Calculations on trigonal SrPdTeO6 (P312, No. 149) with r2SCAN+rVV10 yield a shear modulus G of 49 GPa and an elastic modulus of 128 GPa.
Calculations on orthorhombic V3BeN (Cmcm, No. 63) with r2SCAN meta-GGA yield a shear modulus G of 141 GPa and an elastic modulus of 351 GPa.
With r2SCAN meta-GGA, we obtain for LuRu3B2 (P6/mmm) a shear modulus G of 113.8 GPa and an elastic modulus of 295 GPa.
With r2SCAN meta-GGA, we obtain for tetragonal LaCoAs2 (P4/nmm, No. 129) (NSP calculation) a shear modulus G of 42 GPa and an elastic modulus of 111 GPa.
Calculations on LuCuSi (P63/mmc) with r2SCAN meta-GGA yield a shear modulus G of 65 GPa and an elastic modulus of 163 GPa.
Calculations on HoAl (Pbcm) with DFT (PBE) yield a shear modulus G of 42.4 GPa and an elastic modulus of 105 GPa.
With r2SCAN meta-GGA, we obtain for monoclinic YNbO4 (P2/c, No. 13) a shear modulus G of 69.9 GPa and an elastic modulus of 183 GPa.
Calculations on cubic NbFe (Pm-3m, No. 221) with r2SCAN meta-GGA yield a shear modulus G of 61 GPa and an elastic modulus of 163 GPa.
Calculations on hexagonal LuIrAs (P-62m, No. 189) with r2SCAN meta-GGA yield a shear modulus G of 68 GPa and an elastic modulus of 180 GPa.
Calculations on Sr2CrSbO6 (Fm-3m) with DFT (PBE) yield a shear modulus G of 99 GPa and an elastic modulus of 243 GPa.
With r2SCAN meta-GGA, we obtain for trigonal Gd2O2Se (P-3m1, No. 164) a shear modulus G of 63 GPa and an elastic modulus of 159 GPa.
Calculations on orthorhombic LaNiSn (Pnma, No. 62) with r2SCAN meta-GGA yield a shear modulus G of 32.2 GPa and an elastic modulus of 84 GPa.
With r2SCAN meta-GGA, we obtain for rhombohedral Li2TiTeO6 (R3, No. 146) a shear modulus G of 110 GPa and an elastic modulus of 264 GPa.
With r2SCAN meta-GGA, we obtain for triclinic K2BiAuO4 (P-1, No. 2) a shear modulus G of 15 GPa and an elastic modulus of 40 GPa.
Calculations on spinel Lu2MgSe4 with r2SCAN+rVV10 yield a shear modulus G of 22 GPa and an elastic modulus of 60 GPa.
With r2SCAN meta-GGA, we obtain for Ru2CuBe3 (P-3m1) a shear modulus G of 92 GPa and an elastic modulus of 242 GPa.
Calculations on trigonal V2CH (P-3m1, No. 164) with r2SCAN meta-GGA yield a shear modulus G of 175 GPa and an elastic modulus of 423 GPa.
With r2SCAN meta-GGA, we obtain for orthorhombic Li2EuYbSb2 (Pmn2_1, No. 31) a shear modulus G of 30.7 GPa and an elastic modulus of 73 GPa.